DFT results

hybrid DFT (HSE06) predicts that chalcostibite-type copper antimony diselenide has a theoretical energy band gap of 1.2 eV. Measurements on CuSbSe2 (Pnma) find a band gap of 1.09 eV (approximate value).

DFT (r2SCAN) gives the (113) Ag1 Pd6 Ta1 surface in P4/mmm, no. 123 a work function of 4.8 eV.